MACE-MPA-0 (machine-learned potential) run on NbTiSi2 [Fm-3m] finished: mean atomic volume = 16.1 Å³ per atom
LDA run on In3Lu [Pm-3m] (remark: without LO-TO splitting) finished: ω_max(Γ) = 148 cm^-1